First-principles data

## an O vacancy with added F near the interface of amorphous Al2O3 on amorphous SiO2, 1.2 Å into the amorphous Al2O3 from interface 1
DFT-HSE06 results
remark: one site in one model; a nearby site is lower; a lower state of another sort isn't counted; includes a wider rearrangement of the stack; a lower structure may be missing; not checked against measurements
Eb(F) referenced to F interstitial 5.1 Å inside a-Al2O3, bound > 0, EF = EV of a-Al2O3: 1.87 eV